the dication [Hf(C2H2O3)(H2O)6]²⁺ in water (dodecahedral, singlet, ligand bound by 1 alcohol O and 1 carboxyl O; ligand, in any protonation state: glycolate) was studied in ωB97M-V/SMD//B3LYP-D4 with no outer waters, where its Wiberg bond order from Hf to the ligand's alcohol O equals 0.85, its Wiberg bond order from Hf to the ligand's carboxyl O equals 0.53, its lowest Wiberg bond order from Hf to water equals 0.32 and its highest Wiberg bond order from Hf to water equals 0.40.